formula, symmetry, system, experiment, theory, remark, result
SnGeSi, P3m1, "gallium substitutional on tin (Ga_Sn) (next to 3 Ge and 1 Si), 12.5% Ga-doped", -, r²SCAN, -, a 4.127 angstrom; cell parameter along the c axis 10.24 angstrom; average bond length at the dopant site (4 nearest neighbors) 2.436 angstrom; per-atom volume change ΔV/V0 -2.184 %
Al6GaBAs8, P3m1, -, -, PBE+D3, doubtful: it includes the strain energy of another functional's geometry, "energy of mixing ΔE_mix (reference states: Al3GaAs4 and Al3BAs4, both in space group P3m1) 9.672 meV per atom"
indium monophosphide (InP), P6_3/mmc, -, InP (F-43m): formation enthalpy -0.46 eV/atom (298 K), PET-OMat-S (machine-learned potential), -, E_f 0.1 eV atom⁻¹
Ge3SSeTe, Cm, "(010) facet, film thickness 8.0 Å", -, PBE, -, E_vac − E_CBM 4.2 eV
ordered Sc0.5In0.5N, P4/mmm, "(110) facet, film thickness 4.6 Å", -, LDA, doubtful: the gap is so narrow that the bands may be crossed or inverted, calculated lowest direct bandgap 0.549 eV
ordered Ta0.5Nb0.5N, Imm2, "neutral vacancy on the tantalum sublattice (V_Ta), relative to the pure elements, supercell of 36 atoms", -, MACE-MPA-0 (machine-learned potential), -, energy of formation 1.9 eV
GeSSe, P-3m1, "indium substitutional on germanium (In_Ge) (next to 6 S), 1 of 8 replaced", -, r2SCAN+D3(BJ), doubtful, D(E) averaged from about 0.4 eV below to about 0.4 eV above EF 0.246 states/eV per atom
Si3Ge2Sn, P3m1, -, -, r²SCAN, -, calculated lowest direct bandgap 0.262 eV
HfTiNbVO8, Pm, -, -, PBEsol, -, E_f -3.0 eV atom⁻¹
ordered Sn0.5Ge0.5O2, Pnc2, "neutral vacancy on the oxygen sublattice (V_O) (next to 2 Ge and 1 Sn), relative to the pure elements, supercell of 24 atoms", -, PBEsol, -, energy of formation 4.1 eV
ordered Zr0.75Ti0.25N, Pmmm, "neutral vacancy on the titanium sublattice (V_Ti), 32-atom supercell", -, PBE, -, D(E) averaged from about 0.4 eV below to about 0.4 eV above EF 0.366 states/eV per atom
NiZrP2, P4/nmm, "(100) facet, film thickness 3.6 Å", -, PBE, -, D(E) averaged from about 0.2 eV below to about 0.2 eV above EF 0.498 states/eV per atom
Sc2AlGaO6, R3, -, -, rSCAN, doubtful: it includes the strain energy of another functional's geometry, E_f -3.3 eV atom⁻¹
chalcopyrite AgGaSe2, I-42d, -, band gap 1.8 eV, GLLB-SC, -, calculated lowest direct bandgap 0.888 eV
palladium monosilicide (PdSi), P2_13, "arsenic substitutional on silicon (As_Si), 1 of 16 replaced", -, revTPSS, -, D(E) averaged from about 0.4 eV below to about 0.4 eV above EF 0.375 states/eV per atom
ordered Zr0.5Ti0.5S2, P2_1/m, "(010) facet, film thickness 3.7 Å", -, HSE06, -, valence band maximum below the vacuum level 6.9 eV
B2 cerium monotelluride, -, -, -, HSE06, -, magnetization M 0.9 μB/atom
HfSTe, P3m1, "two-dimensional crystal, 2 monolayers", -, PBE+D3(BJ), doubtful, vacuum work function 4.8 eV
ordered Ta0.5Nb0.5C, C2/m, -, -, r²SCAN, -, E_f -0.7 eV atom⁻¹
ZrSnS2Se2, P2/m, "two-dimensional crystal, 3 monolayers", -, PBE+D3(BJ), doubtful, D(E) averaged from about 0.2 eV below to about 0.2 eV above EF 0.157 states/eV per atom
Bi2Te2Se, R-3m, "two-dimensional crystal, 2 monolayers", -, MS2, -, valence band maximum below the vacuum level 5.2 eV
diantimony tritelluride (Sb2Te3), -, two-dimensional crystal, -, HSE06@PBE, -, E_vac − E_CBM 3.9 eV
MgZnGe2O6, R3, -, -, PBEsol, -, density 5.570 g/cm3; average nearest-neighbor distance 1.903 angstrom; a 4.971 angstrom; cell parameter along the c axis 13.83 angstrom; mean Ge–neighbor distance (6 nearest neighbors) 1.913 angstrom
PdPb2, I4/mcm, -, -, LDA, -, D(E) averaged from about 0.2 eV below to about 0.2 eV above EF 0.479 states/eV per atom
ordered Cs0.5Rb0.5O, Imm2, "(100) facet, film thickness 6.3 Å", -, PBEsol, -, E_vac − E_CBM 1.3 eV
ordered RuGe0.5Si0.5, P2_1, -, -, PET-OMAD-S (machine-learned potential), -, bulk modulus K 184 GPa
ordered MoS1.5Se0.5, P3m1, "neutral vacancy on the sulfur sublattice (V_S) (site 2 of 3), 24-atom supercell", -, PBE+D3(BJ), -, calculated energy gap between occupied and unoccupied states 0.044 eV
c-elemental silicon, -, "(001) facet, 20.4 Å thick hydrogen-passivated film", "bulk Si (diamond, Fd-3m): smallest direct gap 3.4 eV (approximate)", PBEsol, -, calculated lowest direct bandgap 0.707 eV
HgZnSeTe, R3m, -, -, LDA, doubtful, D(E) averaged from about 0.2 eV below to about 0.2 eV above EF 0.035 states/eV per atom
TaNbTiVO8, Cm, -, -, SevenNet-l3i5 (machine-learned potential), -, "VRH shear modulus G 46.10 GPa; polycrystalline Young's modulus (Hill) 125.2 GPa; highest Gamma-point phonon wavenumber of the calculated cell 862.3 cm⁻¹; energy of mixing ΔE_mix (reference states: Nb2TiVO8 and Ta2TiVO8, both in space group Cm) -0.850 meV per atom"
K2ReI4Cl2, I4/mmm, -, -, r²SCAN, -, magnetization M 0.3 μB/atom
In2GaAlSb4, I-42m, -, -, PBEsol, -, E_f -0.1 eV atom⁻¹